Computed values

| Formula | Space group | System | Theory | Remark | Result |
|---|---|---|---|---|---|
| trigonal NbMo3C2N2 | P3m1 | (0001) biaxial strain, ε = +3.6% | DFT-r2SCAN | - | density of states within about 0.2 eV of the Fermi energy 0.293 states/eV per atom; strain energy Es 55.44 meV/atom; direction-averaged in-plane stress σip (positive for tension) 21.67 GPa |
| trigonal ordered SnS1.5Te0.5 | P3m1 | - | PBE+D3(BJ) | - | density of states within about 0.2 eV of the Fermi energy 0.391 states/eV per atom |
| orthorhombic ZrSi3CGe3 | Pmm2 | - | DFT-PBEsol | - | density of states within about 0.2 eV of the Fermi energy 0.169 states/eV per atom |
| PdAu2Al2Sb | P-4m2 | on the lattice of PdAu2In2Sb | DFT (LDA) | - | density of states within about 0.2 eV of the Fermi energy 0.366 states/eV per atom |
| cubic TaRu2 | Fd-3m | - | DFT-PBEsol | - | density of states within about 0.2 eV of the Fermi energy 1.225 states/eV per atom |
| rhombohedral CuMgSe2 | R3m | under uniaxial strain of +2% in the [0001] direction | DFT-PBEsol | - | density of states within about 0.2 eV of the Fermi energy 0.577 states/eV per atom; avg. Fermi velocity vF 3.531 10⁵ m/s; strain energy Es 1.355 meV/atom; uniaxial normal stress (compression negative) 1.109 GPa |
| trigonal HfZrCN | P3m1 | under uniaxial strain of +2.4% in the [1-100] direction | PW91 | - | density of states within about 0.2 eV of the Fermi energy 0.326 states/eV per atom; avg. Fermi velocity vF 4.963 10⁵ m/s |
| AgAlTe2 | P-3m1 | +3% biaxial strain in the (0001) plane, other dimensions held | DFT-PBEsol | doubtful | density of states within about 0.2 eV of the Fermi energy 0.168 states/eV per atom |
| In4PO4I | C2/m | - | DFT (LDA) | doubtful: the average over energy may be far from the value at the Fermi level itself, and can even change the other way | density of states within about 0.2 eV of the Fermi energy 0.352 states/eV per atom |
| cubic HfMo2 | Fd-3m | +1% uniaxial deformation along [110], cell otherwise fixed | revPBE | - | density of states within about 0.2 eV of the Fermi energy 0.532 states/eV per atom |
| monoclinic Nb2W3C2N3 | Pm | (010) biaxial strain, ε = +1% | DFT-PBEsol | - | density of states within about 0.2 eV of the Fermi energy 0.173 states/eV per atom |
| orthorhombic Ga4N3As | Pmm2 | - | DFT (LDA) | - | density of states within about 0.2 eV of the Fermi energy 0.095 states/eV per atom |